{"compound": "OH-covered m-HfO2(001) with 7.6 nm⁻² bridge-bonded OH, after one-for-one F-for-OH exchange of 5.7 OH nm⁻²", "system": "1.05 nm² cell", "method": "HSE06//r2SCAN+rVV10", "E_vac(modified) − E_vac(unmodified), each relative to the potential deep in the slab [eV]": 0.92}